Calculated properties

1. substitutional chlorine impurity (Cl_O) in an amorphous oxide of In and Zn in the atomic ratio 2:1: DFT (r2SCAN) (remark: a learned potential made the glass; not checked against measurements; the sites that gave a value needn't be typical; some of the neutral vacancies are shallow in r2SCAN, and may ionise in a larger cell) standard deviation over sites of the Fermi level, counted upwards from the conduction band minimum, at which the ion takes two electrons and parts into a neutral O vacancy and a distant ion (charge +1) 0.18 eV
2. F on O's site in amorphous InGaZnO4: HSE06 (relaxed in HSE06) (remark: a learned potential made the glass; not checked against measurements; some of the neutral vacancies are shallow in r2SCAN, and may ionise in a larger cell) standard deviation over sites of the Fermi level, counted upwards from the conduction band minimum, at which the ion takes two electrons and parts into a neutral O vacancy and a distant ion (charge +1) 0.23 eV